- gas-phase reaction SnMe3(OAc) → SnMe3 + OAc: r2SCAN-D4//PBE0-D3(BJ) (remark: not checked against measurements) bond-breaking enthalpy at 298 K 366.5 kJ/mol
- gas-phase reaction Ga(NHMe)3 → Ga(NHMe)2 + NHMe: PBE0-D3(BJ) (remark: not checked against measurements) bond-breaking enthalpy at 298 K 324.1 kJ/mol, ΔrS(298 K, 1 bar) 173 J/(mol K)
- gas-phase reaction W(CO)5 → W(CO)4 + CO: ωB97M(2)//PBE0-D3(BJ) (remark: this method missed its lab check) bond-breaking enthalpy at 298 K 187.3 kJ/mol
- gas-phase reaction Pt(CO)3(PF3) → Pt(CO)3 + PF3: PBE0-D3(BJ) (remark: not checked against measurements) bond-breaking enthalpy at 298 K 80.8 kJ/mol, ΔrS(298 K, 1 bar) 167 J/(mol K)
- the gas-phase reaction GaH3(SMe2) → GaH3 + Me2S: r2SCAN-D4//PBE0-D3(BJ) (remark: this method missed its lab check) bond-breaking enthalpy at 298 K 82.6 kJ/mol
- the gas-phase reaction TaF4(OiPr) → TaF3(OiPr) + F: ωB97M-V//PBE0-D3(BJ) bond-breaking enthalpy at 298 K 581.2 kJ/mol, ΔG_rxn at 298 K and 1 bar 540 kJ/mol, ΔG_rxn at 500 K and 1 bar 511 kJ/mol, ΔG_rxn at 700 K and 1 bar 482 kJ/mol
- gas-phase reaction Y(NCO)3 → Y(NCO)2 + NCO: CCSD(T)//PBE0-D3(BJ) (remark: not checked against measurements) bond-breaking enthalpy at 298 K 513.5 kJ/mol
- gas-phase reaction HfF4(SMe2) → HfF4 + Me2S: ωB97M-V//PBE0-D3(BJ) (remark: not checked against measurements) bond-breaking enthalpy at 298 K 73.9 kJ/mol, ΔG_rxn at 298 K and 1 bar 31 kJ/mol, ΔG_rxn at 500 K and 1 bar 0.0 kJ/mol, ΔG_rxn at 700 K and 1 bar -30 kJ/mol
- gas-phase reaction TiFCl3 → TiFCl2 + Cl: ωB97M-V//PBE0-D3(BJ) bond-breaking enthalpy at 298 K 357.7 kJ/mol, ΔG_rxn at 298 K and 1 bar 314 kJ/mol, ΔG_rxn at 500 K and 1 bar 285 kJ/mol, ΔG_rxn at 700 K and 1 bar 256 kJ/mol
- gas-phase reaction PI2 → PI + I: CCSD(T)//PBE0-D3(BJ) bond-breaking enthalpy at 298 K 189.6 kJ/mol
- the gas-phase reaction Al(CH2SiMe3)Cl2 → AlCl2 + CH2SiMe3: ωB97M-V//PBE0-D3(BJ) (remark: not checked against measurements) bond-breaking enthalpy at 298 K 367.7 kJ/mol, ΔG_rxn at 298 K and 1 bar 310 kJ/mol, ΔG_rxn at 500 K and 1 bar 269 kJ/mol, ΔG_rxn at 700 K and 1 bar 229 kJ/mol
- gas-phase reaction SiI(NMe2)3 → Si(NMe2)3 + I: ωB97M-V//PBE0-D3(BJ) bond-breaking enthalpy at 298 K 343.7 kJ/mol, ΔG_rxn at 298 K and 1 bar 299 kJ/mol, ΔG_rxn at 500 K and 1 bar 269 kJ/mol, ΔG_rxn at 700 K and 1 bar 239 kJ/mol
- gas-phase reaction InH2F → InHF + H: r2SCAN-D4//PBE0-D3(BJ) (remark: not checked against measurements) bond-breaking enthalpy at 298 K 277.2 kJ/mol
- gas-phase reaction Sn(thd)2 → Sn(thd) + thd, thd: 2,2,6,6-tetramethyl-3,5-heptanedionato: PBE0-D3(BJ) (remark: not checked against measurements) bond-breaking enthalpy at 298 K 357.0 kJ/mol, ΔrS(298 K, 1 bar) 233 J/(mol K)
- the gas-phase reaction BMe2(CH2Ph) → BMe2 + CH2Ph: r2SCAN-D4//PBE0-D3(BJ) (remark: not checked against measurements) bond-breaking enthalpy at 298 K 342.4 kJ/mol
- the gas-phase reaction Ni(PF3)2 → Ni(PF3) + PF3: ωB97M-V//PBE0-D3(BJ) (remark: this method missed its lab check) bond-breaking enthalpy at 298 K 146.0 kJ/mol, ΔG_rxn at 298 K and 1 bar 102 kJ/mol, ΔG_rxn at 500 K and 1 bar 70 kJ/mol, ΔG_rxn at 700 K and 1 bar 38 kJ/mol
- gas-phase reaction IrCp(CO)(NMe3) → IrCp(CO) + NMe3: r2SCAN-D4//PBE0-D3(BJ) (remark: not checked against measurements; a ground state's spin is unsure) bond-breaking enthalpy at 298 K 148.8 kJ/mol
- gas-phase reaction SbCl3(thf) → SbCl3 + THF, thf: tetrahydrofuran: ωB97M(2)//PBE0-D3(BJ) (remark: not checked against measurements; a ligand is only loosely held) bond-breaking enthalpy at 298 K 42.6 kJ/mol
- gas-phase reaction Ru(allyl)2(cod) → Ru(allyl)(cod) + allyl, cod: 1,5-cyclooctadiene: ωB97M-V//PBE0-D3(BJ) (remark: not checked against measurements; unsure, as CCSD(T) disagrees) bond-breaking enthalpy at 298 K 246.6 kJ/mol, ΔG_rxn at 298 K and 1 bar 178 kJ/mol, ΔG_rxn at 500 K and 1 bar 132 kJ/mol, ΔG_rxn at 700 K and 1 bar 86 kJ/mol
- the gas-phase reaction HfMe(OMe)3 → Hf(OMe)3 + Me: r2SCAN-D4//PBE0-D3(BJ) (remark: not checked against measurements) bond-breaking enthalpy at 298 K 299.0 kJ/mol
- the gas-phase reaction CH2F2 → CHF2 + H: ωB97M(2)//PBE0-D3(BJ) bond-breaking enthalpy at 298 K 423.9 kJ/mol
- gas-phase reaction Mg(OEt)2 → Mg(OEt) + OEt: ωB97M(2)//PBE0-D3(BJ) (remark: not checked against measurements) bond-breaking enthalpy at 298 K 378.0 kJ/mol
- gas-phase reaction ScH3 → ScH2 + H: ωB97M-V//PBE0-D3(BJ) (remark: not checked against measurements) bond-breaking enthalpy at 298 K 293.5 kJ/mol, ΔG_rxn at 298 K and 1 bar 261 kJ/mol, ΔG_rxn at 500 K and 1 bar 238 kJ/mol, ΔG_rxn at 700 K and 1 bar 215 kJ/mol
- the gas-phase reaction InCl3(thf) → InCl3 + THF, thf: tetrahydrofuran: ωB97M(2)//PBE0-D3(BJ) (remark: this method missed its lab check) bond-breaking enthalpy at 298 K 114.7 kJ/mol
- gas-phase reaction Zr(vinyl)(NMe2)3 → Zr(NMe2)3 + vinyl: ωB97M(2)//PBE0-D3(BJ) (remark: not checked against measurements) bond-breaking enthalpy at 298 K 350.9 kJ/mol
- the gas-phase reaction Ti(NHMe)(OMe)3 → Ti(OMe)3 + NHMe: PBE0-D3(BJ) (remark: not checked against measurements) bond-breaking enthalpy at 298 K 299.1 kJ/mol, ΔrS(298 K, 1 bar) 199 J/(mol K)
- gas-phase reaction ScF2 → ScF + F: ωB97M-V//PBE0-D3(BJ) (remark: not checked against measurements; spin-contaminated; a ground state's spin is unsure) bond-breaking enthalpy at 298 K 618.3 kJ/mol, ΔG_rxn at 298 K and 1 bar 587 kJ/mol, ΔG_rxn at 500 K and 1 bar 566 kJ/mol, ΔG_rxn at 700 K and 1 bar 544 kJ/mol
- gas-phase reaction Te(NMe2) → Te + NMe2: ωB97M-V//PBE0-D3(BJ) (remark: not checked against measurements; spin-orbit coupling is treated only roughly) bond-breaking enthalpy at 298 K 181.6 kJ/mol, ΔG_rxn at 298 K and 1 bar 143 kJ/mol, ΔG_rxn at 500 K and 1 bar 116 kJ/mol, ΔG_rxn at 700 K and 1 bar 89 kJ/mol
- gas-phase reaction Se(NMe2) → Se + NMe2: ωB97M-V//PBE0-D3(BJ) (remark: not checked against measurements) bond-breaking enthalpy at 298 K 238.3 kJ/mol, ΔG_rxn at 298 K and 1 bar 200 kJ/mol, ΔG_rxn at 500 K and 1 bar 173 kJ/mol, ΔG_rxn at 700 K and 1 bar 147 kJ/mol
- gas-phase reaction GaH3(NMe3) → GaH3 + NMe3: ωB97M(2)//PBE0-D3(BJ) (remark: this method missed its lab check) bond-breaking enthalpy at 298 K 110.3 kJ/mol
- the gas-phase reaction Zr(iPr)(NMe2)3 → Zr(NMe2)3 + iPr: r2SCAN-D4//PBE0-D3(BJ) (remark: not checked against measurements) bond-breaking enthalpy at 298 K 238.6 kJ/mol
- gas-phase reaction Sn(tBu)(NMe2)3 → Sn(tBu)(NMe2)2 + NMe2: ωB97M-V//PBE0-D3(BJ) (remark: not checked against measurements) bond-breaking enthalpy at 298 K 244.1 kJ/mol, ΔG_rxn at 298 K and 1 bar 184 kJ/mol, ΔG_rxn at 500 K and 1 bar 142 kJ/mol, ΔG_rxn at 700 K and 1 bar 100 kJ/mol